At the hybrid DFT (HSE06) level, YCo2SiP (space group I4mm) shows an electronic density of states near the Fermi level (within about 0.4 eV) of 0.343 states/eV per atom, a spin polarization ratio near the Fermi energy of 1.15 % and a largest local magnetic moment (spin contribution) of 0.918 μ_B. According to DD-PBE0, YAgS2 (space group P-421m) has a theoretical largest gap near EF of 2.209 eV and a theoretical highest occupied to lowest unoccupied eigenvalue gap of 2.209 eV. According to PET-OMAD-S (machine-learned potential), a substitutional Ga impurity at the Zn site in MgLaZnIn (space group F-43m) (1 in 8) has a substitutional energy of -0.30 eV. At the PET-MAD-S 1.6 (machine-learned potential) level, CuAg3Sb4S8 (space group Pm) shows a heat of formation of -0.28 eV/atom. At the LC-ωPBE level, CuPN2 (space group I-42d) shows a theoretical largest gap near EF of 8.489 eV and a theoretical highest occupied to lowest unoccupied eigenvalue gap of 8.489 eV. According to DFT (PBEsol), neutral H at an interstitial site in Be12Pd (space group I4/mmm) (52-atom cell, Be-rich) has a ΔEf of 1.04 eV. At the hybrid DFT (HSE06) level, Ni6Pd2Sn3Sb (space group Pmm2) shows a theoretical electronic band gap of 0.00 eV. According to hybrid DFT (HSE06), K2PtBr4 (space group P4/mmm) has a theoretical largest gap near EF of 2.901 eV and a theoretical highest occupied to lowest unoccupied eigenvalue gap of 2.901 eV. At the PET-OMat-S (machine-learned potential) level, the CdAlSbS (11-20) surface (space group R3m) (8.5 Å film) shows a surface energy of 0.35 J m⁻². According to PET-MAD-S 1.6 (machine-learned potential), Y2Au2Hg3 (space group C2/m) has a Debye temperature derived from elastic moduli of 140.9 K. At the r2SCAN+D3(BJ) level, a neutral Zr antisite on the Hf site in HfZr2S4Se2 (space group P-3m1) (63-atom cell, from the pure elements) shows a ΔEf of 0.00 eV. At the r2SCAN+SOC level, Au8CuIn2 (space group Immm) shows an electronic density of states near the Fermi level (within about 0.4 eV) of 0.319 states/eV per atom. At the DFT (r2SCAN) level, the BaAg2GeS4 (001) surface (space group I222) (15.9 Å film) shows an electron affinity χ of 3.55 eV. According to hybrid DFT (HSE06), a substitutional Al impurity at the Sb site (6-fold site) in Sb4Te3 (space group R-3m) (1 in 16) has a theoretical highest occupied to lowest unoccupied eigenvalue gap of 0.099 eV. According to DFT (PBEsol), Y2Ag2Mg2Ga (space group Cm) has an electronic density of states near the Fermi level (within about 0.4 eV) of 0.636 states/eV per atom, a G_VRH of 25.94 GPa, a Hill-averaged Young's modulus of 69.02 GPa, a max. Γ phonon freq. (computed cell) of 298.9 1/cm, a mixing enthalpy with respect to C2/m Y2Ag2Ga3 and C2/m Y2Ag2Mg3 of 7.657 meV per atom and a Poisson's ratio (Voigt–Reuss–Hill average) of 0.330. According to r2SCAN+SOC, a substitutional Pb impurity at the Si site (9-fold site) in ScRh3Si7 (space group R-3c) (1 in 28) (remark: doubtful: it includes the strain energy of another functional's geometry) has a substitutional energy of 2.61 eV.